DFT results

Calculations on the P-vacancy pair (P_N–Va_N) in GaN (defect charge of -1) with DFT (r2SCAN) (remark: such values missed their lab check, which had only other elements) yield an initial-state Ga 2p core-level binding energy shift relative to the pristine crystal for an atom 1.4 Å from the defect center of -0.36 eV, a Ga 2p core-electron binding energy shift ΔCEBE referenced to defect-free bulk (initial-state model, mean of 2 atoms at a distance of 2.3 Å from the defect centre) of -0.41 eV, an initial-state Ga 2p core-level binding energy shift relative to the pristine crystal for an atom 2.4 Å from the defect center of -0.31 eV, an initial-state Ga 2p core-level binding energy shift relative to the pristine crystal for an atom 3.1 Å from the defect center of -0.35 eV, a Ga 2p core-electron binding energy shift ΔCEBE referenced to defect-free bulk (initial-state model, mean of 2 atoms at a distance of 3.3 Å from the defect centre) of -0.17 eV and an initial-state Ga 2p core-level binding energy shift relative to the pristine crystal for an atom 5.9 Å from the defect center of -0.41 eV.